Calculated properties

Crystal & System & Method & Remark & Intrinsic-atomic-orbital (IAO) charge of In (ground state) [e] \\
\hline
amorphous SiO$_{2}$/amorphous InGaZnO$_{4}$ heterostructure & In atom (bonded to 5 O at 2.04 to 2.35 Å; 2.5 Å from the defect's centre; 4.5 Å into the amorphous InGaZnO4 from the interface) at C on O's site with added H (charge +5; 5.2 Å into the amorphous InGaZnO4 from the interface) in a stack & hybrid DFT (HSE06) & one small model of the interface; includes a wider rearrangement of the stack; an unsure alignment; atoms move off their sites & 1.22 \\